DFT results

With DD-PBE0, we obtain for a molecule of O2 occupying an interstice of an amorphous InGaZnO4 network quenched at 270 kelvin per picosecond (at a site beside a void where it rests at charge 0 as a triplet O2 molecule, with O bonded to In at 2.60 Å, and O bonded to Zn at 2.37 Å) (remark: a learned potential made the glass; not checked against measurements, and a related check on crystals missed; one site in one model) a (2-/0) level's depth below the conduction band minimum of 1.24 eV, a (-/0) level's depth below the conduction band minimum of 1.48 eV and a (2-/-) level's depth below the conduction band minimum of 1.00 eV.